DFT results

Task: estimate the DFT-HSE06 result for CsK$_2$AlO$_3$ in C2/m, No. 12.
Answer: calculated minimum direct energy gap 4.51 eV and calculated E$_g$ (with SOC) 4.51 eV

Q: What does DFT-r2SCAN give for Ba$_2$Ag$_3$Zn$_4$Sn in P-4m2, No. 115?
A: The worst-axis resistivity scaling figure of merit ρ$_0$ × λ is 43.7 ×10⁻¹⁶ Ω m².

Q: What does DFT-r2SCAN give for Ag$_2$AuSb in I4/mmm, No. 139?
A: The electric field gradient V$_{zz}$ at Ag is -0.53 ×10²¹ V/m², the η$_Q$(Ag) is 0.00, the electric field gradient V$_{zz}$ at Sb is -2.17 ×10²¹ V/m², the η$_Q$(Sb) is 0.00, the Sb NQCC (absolute value) is 28.5 MHz and the highest nuclear quadrupole resonance frequency of antimony is 8.55 MHz.

Q: What does DFT-r2SCAN give for SrAg2Zn2 in I4/mmm?
A: The Sr 4d partial density of states at the Fermi level per eV per Sr atom is 0.72, the Ag 4d partial density of states at the Fermi level per eV per Ag atom is 0.036 and the Zn 3d partial density of states at the Fermi level per eV per Zn atom is 0.004.

Q: What does r2SCAN+rVV10 give for RbHgCl$_2$F in P2$_1$/m, No. 11?
A: The m$_e$* along b is 0.50 m₀, the electron effective mass m$_e$* at 16° to [101] is 0.53 m₀ and the electron effective mass m$_e$* at 9° to [10−1] is 0.73 m₀.

Q: What does DFT-r2SCAN give for Hf$_2$Mn$_3$Al in P6$_3$/mmc, No. 194?
A: The interband contribution to ε$_2$ at 3 eV is 14 and the interband contribution to ε$_2$ at 5 eV is 7.8.

Q: What does DFT-r2SCAN give for CmTeF in P4/nmm, No. 129?
A: The energy above the ground-state hull is 48 meV/atom, the cohesive energy is 5.03 eV atom⁻¹, the density is 9.88 g/cc, the total magnetic moment is 0.00 μB per formula unit and the formation energy per atom including spin-orbit coupling is -2.683 eV atom⁻¹.

Task: estimate the DFT-r2SCAN result for Ca3Zn2Sn7 in P2/m.
Answer: ħω_p (intraband, unscreened) 3.93 eV, minimum unscreened plasma energy over polarizations 2.25 eV, lowest volume plasmon energy E$_p$ 12.65 eV, quasi-static Q$_{LSPR}$ (−ε$_1$/ε$_2$) at 633 nm 0.45, solar absorptivity of the opaque material 31 % and visible light transmittance of a 10 nm film 22 %

Task: estimate the r2SCAN+rVV10 result for the Mössbauer hyperfine parameters of 121Sb in K$_2$TlSbCl$_6$ in R3, No. 146.
Answer: Sb isomer shift relative to InSb -10.31 mm/s, quadrupolar coupling constant at the Sb nucleus 0.79 mm/s, electric field gradient V$_{zz}$ at Sb -1.79 ×10²¹ V/m² and η$_Q$(Sb) 0.00

Q: What does r2SCAN+rVV10 give for NaTl$_2$AgI$_4$ in P2/m, No. 10?
A: The calculated band gap is 2.43 eV.

Q: What does DFT-r2SCAN give for Y$_4$InSi$_3$ in Pmm2, No. 25?
A: The Y 4d orbital occupancy per atom is 2.1, the yttrium 4d band centre (filled states only, Fermi level at zero) is -1.93 eV, the In 5s orbital occupancy per atom is 1.1, the indium 5s band centre (filled states only, Fermi level at zero) is -5.97 eV, the In 5p orbital occupancy per atom is 2.3 and the indium 5p band centre (filled states only, Fermi level at zero) is -2.31 eV.

Q: What does DFT-r2SCAN give for Nb$_6$IrAu in Pm-3, No. 200?
A: The Nb 4d orbital occupancy per atom is 4.2, the niobium 4d band centre (filled states only, Fermi level at zero) is -2.28 eV, the Ir 5d orbital occupancy per atom is 7.8, the iridium 5d band centre (filled states only, Fermi level at zero) is -3.60 eV, the Au 5d orbital occupancy per atom is 9.4 and the gold 5d band centre (filled states only, Fermi level at zero) is -5.79 eV.